- monoclinic ZrO2, oxygen divacancy (V_O–V_O), charge +1, spin 1/2, on the O site with 4 Zr at a mean 2.21 Å and the O site with 3 Zr at a mean 2.09 Å, about C1 symmetry, nucleus: Zr with 6 O at 2.03 to 2.26 Å, with the most spin: r²SCAN on HSE06 geometries local spin population from Voronoi analysis 0.260 electrons